DFT results

* one added water molecule (whole or as two hydroxyls) in amorphous In-Ga-Zn oxide (In:Ga:Zn = 1:2:1), at a site beside a void where it rests at charge 0 as two hydroxyls, with O bonded to Zn at 2.02 Å, Ga at 2.05 Å, Ga at 2.05 Å, and O bonded to Zn at 2.03 Å, In at 2.12 Å: HSE06 (relaxed in HSE06) (remark: a learned potential made the glass; not checked against measurements, and a related check on crystals missed; one site in one model) energy of two hydroxyls relative to the intact molecule -0.49 eV